Computed values

| Formula | Symmetry | Method | Total magnetic moment per atom [μ_B/atom] |
|---|---|---|---|
| trigonal CsF2NbO2 | P31m | r²SCAN+rVV10 | 0.00 |
| Ba8SrTe3O18 | P21/c | DFT (r2SCAN) | 0.00 |
| orthorhombic HNa2O4P | Pmn2_1 | DFT (PBEsol) | 0.00 |
| tetragonal HO3Pa2 | P-4m2 | DFT (r2SCAN) | 0.49 |
| orthorhombic BiHNa4 | Cmc2_1 | DFT (r2SCAN) | 0.00 |
| La4S2O4(SO4) | C222 | r²SCAN+D4 | 0.00 |
| cubic NaO3Ta | Pm-3m | rev-vdW-DF2 | 0.00 |
| tetragonal Br3ClF2Rb2 | P4mm | DFT (r2SCAN) | 0.00 |
| tetragonal HMo2N | I4_1/amd | DFT (PBEsol) | 0.00 |
| monoclinic O3RbTa | - | r²SCAN+rVV10 | 0.00 |
| tetragonal AuH2Pd2 | I4/mmm | DFT (r2SCAN) | 0.00 |
| tetragonal MgRu4Si3 | P4/mmm | DFT (r2SCAN) | 0.00 |
| Ga3AsSe2 | P3m1 | r²SCAN+D4 | 0.00 |
| AlGeTe3 | P-1 | r²SCAN+D4 | 0.00 |
| monoclinic Ca2SbTe4Tl | P2_1/m | r²SCAN+rVV10 | 0.00 |
| tetragonal F4K2OTi | P4/mmm | DFT (r2SCAN) | 0.00 |